DFT-r2SCAN predicts that an O atom (bonded to 2 In and 1 Ga; 3.97 Å from the defect) at an O vacancy holding one H (charge -1; as H on metal; the missing O was bonded to 1 In and 2 Ga; nearest metals In at 1.9 Å, Ga at 2.0 Å, Ga at 2.8 Å, Ga at 3.5 Å and Ga at 3.6 Å) in a-In-Ga-O (cation ratio In:Ga = 1:5) (remark: not checked against measurements; a learned potential made the glass; it may ionize in a larger cell; metals trap two of the electrons, and in HSE06 such forms are almost never as stable as charge +1; without the cell's charged background, about 0.2 eV higher per unit of positive charge; with the core hole its sign may differ) has an O 1s XPS binding energy shift (initial-state approximation) referenced to the mean of all O sites in the defect-free film of -0.12 eV and an initial-state O 1s core-level binding energy shift relative to the same atom in the defect-free structure of -0.12 eV. optB88-vdW//rev-vdW-DF2 predicts that the reaction MoO2Br2* → MoO2Br* + Br* on Mo(110) precovered with 14.3 Al per nm² (1.12 nm² cell) (remark: the same calculation in rev-vdW-DF2 missed its lab check on clean surfaces' barriers) has a TS energy vs. gas-phase reactant of -3.76 eV and a difference in gas-referenced transition-state energy between the covered and clean surfaces (covered − clean) of 1.36 eV. r²SCAN on HSE06 geometries predicts that interstitial H (Hᵢ) in indium monophosphide (InP) (charge 0, spin 1/2, about C3v symmetry, nucleus: In with 4 P at 2.55 to 2.56 Å, 4.23 Å from the atom with the most spin, mean of 3 alike) (remark: this charge is never the stable one) has a spin density integrated over the atom's Voronoi cell of 0.017 electrons. DFT-HSE06 predicts that the vacancy-Cl pair (VO–ClO) in monoclinic zirconium(IV) oxide (charge 0, spin 1/2, on the O site with 3 Zr at a mean 2.09 Å and the O site with 3 Zr at a mean 2.09 Å, about C1 symmetry, nucleus: Zr with 6 O at 2.03 to 2.32 Å and 1 Cl at 2.47 Å, 4.59 Å from the atom with the most spin) (remark: hardly checked against measurements for such a metal; the orbital term is left out, and may be large; the isotropic part lacks core polarization) has a ⁹¹Zr anisotropic hyperfine coupling constant b (A∥ = a + 2b) of -0.69 MHz. rev-vdW-DF2 gives the band of the Si-O stretch of OH bonded to Si (one mode per cell) at the reacting site after the step O-H* + SiPh(OMe)3 → O-SiPh(OMe)2* + MeOH on amorphous SiO₂ surface with 4.1 OH groups per nm² (1.5 nm² cell) (remark: not checked against measurements; one small patch, and a learned potential made the glass; the product may have lower forms) an IR intensity per cell with the field normal to the surface of 25 km/mol. r²SCAN ΔSCF gives the Bi-Bi pair (BiSi–BiSi) in elemental silicon (Si) (charge 0, atom: Si with 3 Si at 2.32 to 2.36 Å and 1 Bi at 2.60 Å, 2.6 Å from the defect) (remark: such values missed their lab check; one k-point can split like atoms by about 0.3 eV; the frozen core may make Si's shifts 10 to 20% too large) a Si 2p core-electron binding energy shift (ΔCEBE) relative to the pristine lattice of -0.10 eV, an initial-state Si 2p binding-energy shift with respect to the pristine crystal of 0.16 eV and a final-state contribution to the Si 2p core-level shift relative to the perfect crystal of -0.26 eV. DFT-r2SCAN gives an O atom (bonded to 1 In and 3 Zn; 3.68 Å from the defect) at an O vacancy holding two H (charge 0; as two H on metals; the missing O was bonded to 1 In and 3 Zn; nearest metals Zn at 1.9 Å, Zn at 2.0 Å, In at 2.1 Å, Zn at 2.7 Å and Zn at 2.9 Å) in a-In-Zn-O (cation ratio In:Zn = 1:2) (remark: such values missed their lab check; a learned potential made the glass; the sign means little, as η is near 1) a ¹⁷O quadrupole coupling C_Q (eQV_zz/h) of 2.76 MHz and an EFG tensor asymmetry of 0.97. RPBE on r²SCAN geometries gives one impact of a neutral 5 eV Cl atom on clean TiN(100) (incident along the normal, aimed at a point 0.1 Å from the highest Ti atom, on a line that passes 0.10 Å from Ti 0.2 Å below the top and 0.10 Å from N 2.2 Å below the top, slab at 0 K, at the moment of the greatest force on the projectile) (remark: not checked against measurements; one trajectory, not a mean) an E_pot relative to the resting slab plus the isolated projectile of 3.94 eV. DFT-PBEsol gives the band of the antisymmetric C-H stretch of CH3 bonded to N (the lower in wavenumber of 2 such; 2 modes per cell) at the reacting site before the step O-H* + O-SiMe2(NMe2)* → (O)2SiMe2* + HNMe2 (earlier: SiMe2(NMe2)2 binds at O-H and loses NMe2 as HNMe2) on amorphous InGaZnO₄ surface with 6.9 OH groups per nm² (1.2 nm² cell) (remark: not checked against measurements; one small patch, and a learned potential made the glass) an IR intensity per cell with the field normal to the surface of 11 km/mol. LC-ωPBE-D3(BJ)/SMD//B3LYP-D4 gives F⁻ attack on a SiH₂(GeH₃)-GeH₃ cluster representing SiGe with Si–Ge bond rupture in aqueous medium (4 further explicit waters, etchant at 1 mol/L, associative path) (remark: this method missed its lab check; no saddle was found, so a constrained structure stands in for it) a Gibbs free energy of TS2 (Si–Ge bond cleavage) relative to the separated reactants at 25 °C of 91.0 kJ mol⁻¹ and a ΔG(TS3, Si–O formation) vs. separated reactants at 25 °C of 91.2 kJ mol⁻¹. DFT-HSE06 predicts that the Mg-Hf pair (MgAl–HfAl) in alpha-aluminum(III) oxide (R3̄c) (charge -1, spin 1/2, about C3 symmetry, nucleus: Mg with 6 O at 1.96 to 2.13 Å, part of the defect, 2.78 Å from the atom with the most spin) (remark: the isotropic part lacks core polarization) has a ²⁵Mg principal hyperfine coupling constant of smallest magnitude of 0.26 MHz, a ²⁵Mg principal hyperfine coupling constant of intermediate magnitude of 0.26 MHz and a ²⁵Mg HFC principal component Aii (largest in magnitude) of -0.93 MHz. HSE06 on r²SCAN geometries gives GaP (F-43m) with Ge replacing 3.12% of the P atoms (7.7×10²⁰ cm⁻³) (periodic array of neutral dopants, at the undoped r2SCAN lattice, no spin-orbit coupling) (remark: not checked against measurements) a doping-induced shift of the lowest sublevel of the split valence band edge of -0.597 eV, a spectral weight carried by the lowest component of the split valence band maximum of 14 %, an energy shift upon doping of the second-lowest component of the split valence band maximum of 0.228 eV and a spectral weight of the second-lowest sublevel of the split valence band edge of 85 %. DFT-HSE06 gives the vacancy-La pair (VO–LaZr) in ordered Hf₀.₅Zr₀.₅O₂ (Pc) (an ordered alloy, in its lowest form at each charge) (remark: not checked against measurements) a relaxation volume ΔV_rel of the +1 charge state, Fermi energy at the valence band edge of 8.4 Å3, a defect relaxation volume in charge state +1 at EF = E_CBM of 10.2 Å3, a sensitivity of the defect formation energy to biaxial tensile strain in the (001) plane, charge state +1, electron chemical potential at the VBM of -120 meV/% and a ∂E_form/∂ε for [100] uniaxial loading with free lateral relaxation, tensile strain positive, charge +1, Fermi energy at the VBM of -74 meV/%. PBE0-D3(BJ) on r²SCAN+rVV10 geometries gives the reaction Si-N + H2 → Si-H + H-N of one molecule with one Si-N bond in a-SiCN:H with 21 at.% H (modeled as Si₄₆N₃₂C₂₆H₂₈) (at one 1.74 Å bond picked as typical, with the attacked Si bonded to 2 N and 2 C, and the leaving N to 3 Si at angles of 90° and 129° to the bond) (remark: the glass is a bond-switching model; this glass's gap and easiest reactions may be those of defects; the attacked bond doesn't fully break) a calculated Γ-point band gap of the product supercell of 3.23 eV. r²SCAN+rVV10 predicts that the reaction O-H* + WF6 → O-WF5* + HF (first ligand exchange) on 4H-SiC(0001), with one OH on each top Si atom (0.98 nm² cell) (remark: this method missed its lab check on barriers; a lower path may exist; on the hexagonally stacked one of this polytype's two terraces) has an energy barrier measured from the adsorbed state of 0.80 eV, a TS energy vs. separated reactants of 0.49 eV, a reverse barrier (from the adsorbed state) of 0.81 eV and an overall reaction barrier, maximum energy rise from any state to a subsequent state, including product desorption of 0.80 eV. RPBE//rev-vdW-DF2 gives SiH2I adsorbed on Si-terminated IrSi(011) (axes b < a < c) precovered with 2.5 CH2CHCH2 per nm² (1.57 nm² cell) (remark: the same calculation in rev-vdW-DF2 missed its lab check on clean surfaces) a formation energy taking SiH₄(g), HI(g) and H₂(g) as reference states of -1.19 eV. RPBE on r²SCAN+rVV10 geometries predicts that a polar orthorhombic Hf₀.₅Zr₀.₅O₂(111) thin film (space group Pca2_1) with rhodium (111) top and bottom electrodes shorted together (6 cation planes thick, ordered alloy, fcc Rh strained to fit the film, abrupt single-domain model, polarization counted from cubic fluorite, with 1/2 O removed and 1/2 F added for each outermost cation at its top interface) (remark: not checked against measurements) has a ferroelectric modulation of the two-interface mean electron barrier (P↑ minus P↓) of 0.05 eV and an up-polarity energy with respect to down polarity of 0.11 J m⁻². optB88-vdW//rev-vdW-DF2 predicts that TiBr₄/C54-TiSi₂(111) (Si termination, CH₃ precoverage 8.8 nm⁻²) (1.36 nm² cell) (remark: the same calculation in rev-vdW-DF2 missed its lab check on clean surfaces; the surface itself rearranges; an adsorbed state may be short-lived; may include a further rebuilding of the surface; it binds differently on the clean surface) has an E_ads − E_ads(clean surface), positive if weaker of 0.30 eV. DFT-r2SCAN predicts that the vacancy-B pair (VN–BAl) in aluminium nitride (AlN) (charge +2, Cs symmetry, local vibrational mode: the highest of 2) has a harmonic vibrational frequency shift on substituting ¹⁰B for the defect's ¹¹B of 28.1 cm-1. HSE06 (relaxed in HSE06) gives interstitial H in amorphous In-Ga-Zn oxide (In:Ga:Zn = 1:1:4) (remark: a learned potential made the glass; the activation energy is too high, to judge by measurements) an inter-sample standard deviation of the long-range activation barrier for migration from the deepest site, charge state +1 of 0.11 eV. DFT-r2SCAN predicts that a Zn atom (bonded to 3 O; to 4 O without the defect; 2.58 Å from the defect) at an O vacancy (charge 0; the missing O was bonded to 2 Ga and 1 Zn; nearest metals Ga at 1.5 Å, Ga at 1.7 Å, Zn at 2.6 Å, Zn at 3.2 Å and Ga at 3.6 Å) in a-Ga-Zn-O (cation ratio Ga:Zn = 2:1) (remark: not checked against measurements; a learned potential made the glass; with the core hole its sign may differ) has a Zn 1s XPS binding energy shift (initial-state approximation) referenced to the mean of all Zn sites in the defect-free film of 0.92 eV and an initial-state Zn 1s core-level binding energy shift relative to the same atom in the defect-free structure of 0.78 eV. DFT-r2SCAN predicts that an In atom (bonded to 6 O; 2.72 Å from the defect) at an O vacancy holding two H (charge +2; as one H on metal and a hydroxyl; the missing O was bonded to 2 In and 1 Ga; nearest metals Ga at 1.9 Å, In at 2.2 Å, In at 2.2 Å, In at 3.4 Å and In at 3.7 Å) in a-In-Ga-O (cation ratio In:Ga = 2:1) (remark: not checked against measurements; a learned potential made the glass; without the cell's charged background, about 0.2 eV higher per unit of positive charge; with the core hole its sign may differ) has an In 1s XPS binding energy shift (initial-state approximation) referenced to the mean of all In sites in the defect-free film of 0.07 eV and an initial-state In 1s core-level binding energy shift relative to the same atom in the defect-free structure of 0.23 eV. r²SCAN on r²SCAN+rVV10 geometries gives the reaction W-O + H2 → W-H + H-O of one molecule with one W-O bond in vitreous WO₃ (at one 1.83 Å bond picked as typical, with the attacked W bonded to 6 O, and the leaving O to 2 W at an angle of 112° to the bond) (remark: not checked against measurements; a learned potential made the glass; its cells are open ones, with large voids; the search is unsure in glasses with a metal) a pre-reaction complex (PRC) formation energy from the free gas molecule and the empty glass host of -0.02 eV. r²SCAN ΔSCF on HSE06 geometries predicts that an In atom (bonded to 6 O at 2.07 to 2.38 Å; 3.4 Å from the defect's centre; 0.1 Å into the amorphous InGaZnO4 from the interface) at an O vacancy with added H and F (charge +2; 0.9 Å into the amorphous InGaZnO4 from the interface) in a stack of model 2 of the amorphous SiO₂/amorphous InGaZnO₄ heterostructure (remark: atoms' shifts narrowly missed their lab check; one small model of the interface) has a XPS binding-energy shift of In 3d from the same atom's defect-free value of 0.59 eV. DFT-r2SCAN predicts that a Ga atom (bonded to 4 O; 3.97 Å from the defect) at an O vacancy (charge 0; the missing O was bonded to 4 Zn; nearest metals Zn at 1.5 Å, Zn at 1.8 Å, Zn at 1.9 Å, Zn at 2.5 Å and Zn at 3.3 Å) in a-Ga-Zn-O (cation ratio Ga:Zn = 1:5) (remark: not checked against measurements; a learned potential made the glass; with the core hole its sign may differ) has a Ga 1s XPS binding energy shift (initial-state approximation) referenced to the mean of all Ga sites in the defect-free film of -0.10 eV and an initial-state Ga 1s core-level binding energy shift relative to the same atom in the defect-free structure of 0.06 eV. ωB97X-D3(BJ) gives the gas-phase ligand-exchange TS for Sn(CH₃)₄ + BH₃ → SnH(CH₃)₃ + BH₂CH₃ (singlet path) a breaking Sn–C bond length of 2.23 Å, a MBO(Sn–C) for the breaking bond of 0.70, a breaking B–H bond length of 1.21 Å, a MBO(B–H) for the breaking bond of 0.85, a Sn···H separation in the nascent bond of 2.38 Å and a forming-bond Sn-H Mayer BO of 0.10. HSE06 on r²SCAN+rVV10 geometries predicts that an antiparallel bilayer of CdI2-type ZnBr2 on HfSe2 in AbC AcB stacking (sites lettered from the bottom, anions in capitals, strained to a common lattice) (remark: not checked against measurements) has a VBM at Γ relative to the vacuum level above of -5.993 eV, a VBM weight on layer 1 from the bottom of 100 %, a VBM weight on layer 2 from the bottom of 0.00 %, an energy of the conduction band bottom at M with the top-side vacuum level set to zero of -4.741 eV, a layer 1 contribution to the CBM (layers counted from the bottom) of 100 % and a layer 2 contribution to the CBM (layers counted from the bottom) of 0.00 %. DFT-r2SCAN predicts that Be on Ga's site next to Sc on Ga's site in wurtzite GaN (P63mc) (charge -1, atom: Be with 4 N at 1.79 to 1.88 Å, part of the defect) has a ground-state Bader charge of Be of 1.71 e. r²SCAN ΔSCF predicts that a Ga atom (neighbours O at 1.85, 1.87, 1.92, 2.01 and 2.04 Å; nearest metal Ga at 2.78 Å) in amorphous Ga2O3 (defect-free, quenched sample 6) (remark: not checked against measurements; a learned potential made the glass) has a ΔEB(Ga 2p) with respect to the pristine-film Ga average of -0.30 eV. r²SCAN+rVV10 on rev-vdW-DF2 geometries gives an ordered monolayer of the alcohol C10H5F17O (R-OH → RO* + H*, R = 1H,1H,2H,2H-perfluorodecyl, H* on a surface anion) on bare hexagonal La₂O₃(0001) (2.49 molecules per nm², 1 per cell) (remark: this kind of calculation missed its lab check; such changes were mostly too negative; includes a rearrangement of the surface) a coating-induced vacuum level shift without band bending of -1.05 eV. r²SCAN-D4//ωB97X-D3(BJ) gives the gas-phase ligand exchange SiCl(CH3)3 + GeH4 → SiHCl(CH3)2 + GeH3CH3 (remark: not checked against measurements) a ΔH‡ (298 K, singlet path, vs. separated reactants) of 305.6 kJ mol⁻¹. DFT-r2SCAN gives an In atom (bonded to 6 O; 3.63 Å from the defect) at two interstitial H from a split H2 (charge 0; as one H on metal and a hydroxyl; the metals nearest to either H are Zn at 1.7 Å, Zn at 1.8 Å, Zn at 2.2 Å, In at 2.6 Å and In at 2.8 Å) in amorphous indium gallium zinc oxide with an atomic ratio of In:Ga:Zn = 2:1:3 (remark: not checked against measurements; a learned potential made the glass; with the core hole its sign may differ) an In 1s XPS binding energy shift (initial-state approximation) referenced to the mean of all In sites in the defect-free film of -0.02 eV and an initial-state In 1s core-level binding energy shift relative to the same atom in the defect-free structure of 0.13 eV.